Rh–I pair (neutral atoms, isolated), lowest electronic state found, unrestricted calculation by scalar-relativistic LDA (remark: unlike r2SCAN's) → twice the total spin projection (2S_z) at 0.5 Å 2
an isolated pair of neutral Ti and W atoms, lowest electronic state found, spin-unrestricted by scalar-relativistic Hartree-Fock (remark: unlike r2SCAN's) → twice the total spin projection (2S_z) at 1.3 Å 2, twice the total spin projection (2S_z) at 1.4 Å 2, twice the total spin projection (2S_z) at 1.8 Å 2
S–Cs pair (neutral atoms, isolated), lowest electronic state found, unrestricted calculation by scalar-relativistic MP2 (remark: unlike r2SCAN's) → twice the total spin projection (2S_z) at 0.45 Å 3, twice the total spin projection (2S_z) at 0.6 Å 3
Ne–Ge pair (neutral atoms, isolated), lowest electronic state found, unrestricted calculation by scalar-relativistic r2SCAN → twice the total spin projection (2S_z) at 0.15 Å 0.00, twice the total spin projection (2S_z) at 0.2 Å 0.00, twice the total spin projection (2S_z) at 0.25 Å 2, twice the total spin projection (2S_z) at 0.3 Å 2, twice the total spin projection (2S_z) at 0.35 Å 2, twice the total spin projection (2S_z) at 0.4 Å 2
an isolated pair of neutral Mg and In atoms, lowest electronic state found, spin-unrestricted by scalar-relativistic ωB97M-V (remark: unlike r2SCAN's) → twice the total spin projection (2S_z) at 1.8 Å 1
Si–I pair (neutral atoms, isolated), lowest electronic state found, unrestricted calculation by scalar-relativistic r2SCAN → twice the total spin projection (2S_z) at 0.25 Å 1, twice the total spin projection (2S_z) at 0.3 Å 1, twice the total spin projection (2S_z) at 0.35 Å 1, twice the total spin projection (2S_z) at 0.4 Å 1, twice the total spin projection (2S_z) at 0.45 Å 3, twice the total spin projection (2S_z) at 0.5 Å 3
Zn–Ru pair (neutral atoms, isolated), lowest electronic state found, unrestricted calculation by scalar-relativistic MP2 (remark: unlike r2SCAN's) → twice the total spin projection (2S_z) at 0.4 Å 0.00, twice the total spin projection (2S_z) at 2.2 Å 2
V–Pd pair (neutral atoms, isolated), lowest electronic state found, unrestricted calculation by scalar-relativistic r2SCAN → twice the total spin projection (2S_z) at 2 Å 3
In–I pair (neutral atoms, isolated), lowest electronic state found, unrestricted calculation by scalar-relativistic r2SCAN → twice the total spin projection (2S_z) at 0.35 Å 0.00, twice the total spin projection (2S_z) at 0.4 Å 0.00, twice the total spin projection (2S_z) at 0.45 Å 0.00, twice the total spin projection (2S_z) at 0.5 Å 0.00, twice the total spin projection (2S_z) at 0.6 Å 4, twice the total spin projection (2S_z) at 0.7 Å 4
Cl–Ta pair (neutral atoms, isolated), lowest electronic state found, unrestricted calculation by scalar-relativistic PBE0 (remark: unlike r2SCAN's) → twice the total spin projection (2S_z) at 0.7 Å 0.00, twice the total spin projection (2S_z) at 1.2 Å 2, twice the total spin projection (2S_z) at 1.3 Å 2, twice the total spin projection (2S_z) at 1.4 Å 2, twice the total spin projection (2S_z) at 1.5 Å 2, twice the total spin projection (2S_z) at 1.6 Å 2
an isolated pair of neutral Fe and Ba atoms, lowest electronic state found, spin-unrestricted by scalar-relativistic Hartree-Fock (remark: unlike r2SCAN's) → twice the total spin projection (2S_z) at 0.4 Å 2, twice the total spin projection (2S_z) at 0.5 Å 2, twice the total spin projection (2S_z) at 1.3 Å 2, twice the total spin projection (2S_z) at 1.4 Å 2, twice the total spin projection (2S_z) at 1.5 Å 2, twice the total spin projection (2S_z) at 1.6 Å 2
S–Tc pair (neutral atoms, isolated), lowest electronic state found, unrestricted calculation by scalar-relativistic CCSD(T) (remark: unlike r2SCAN's) → twice the total spin projection (2S_z) at 0.4 Å 1, twice the total spin projection (2S_z) at 0.45 Å 1, twice the total spin projection (2S_z) at 1.6 Å 1
Sc–Re pair (neutral atoms, isolated), lowest electronic state found, unrestricted calculation by scalar-relativistic r2SCAN → twice the total spin projection (2S_z) at 0.7 Å 0.00, twice the total spin projection (2S_z) at 0.8 Å 0.00, twice the total spin projection (2S_z) at 0.9 Å 0.00, twice the total spin projection (2S_z) at 1 Å 0.00, twice the total spin projection (2S_z) at 1.1 Å 0.00, twice the total spin projection (2S_z) at 1.2 Å 0.00
an isolated pair of neutral V and Nb atoms, lowest electronic state found, spin-unrestricted by scalar-relativistic r2SCAN → twice the total spin projection (2S_z) at 0.25 Å 2, twice the total spin projection (2S_z) at 0.3 Å 2, twice the total spin projection (2S_z) at 0.35 Å 4, twice the total spin projection (2S_z) at 0.4 Å 4, twice the total spin projection (2S_z) at 0.45 Å 2, twice the total spin projection (2S_z) at 0.5 Å 0.00
an isolated pair of neutral Te and Bi atoms, lowest electronic state found, spin-unrestricted by scalar-relativistic r2SCAN → twice the total spin projection (2S_z) at 0.4 Å 3, twice the total spin projection (2S_z) at 0.45 Å 1, twice the total spin projection (2S_z) at 0.5 Å 1, twice the total spin projection (2S_z) at 0.6 Å 1, twice the total spin projection (2S_z) at 0.7 Å 1, twice the total spin projection (2S_z) at 0.8 Å 3
Ti–Pb pair (neutral atoms, isolated), lowest electronic state found, unrestricted calculation by scalar-relativistic CCSD(T) (remark: unlike r2SCAN's) → twice the total spin projection (2S_z) at 1.8 Å 0.00, twice the total spin projection (2S_z) at 2 Å 0.00, twice the total spin projection (2S_z) at 2.2 Å 2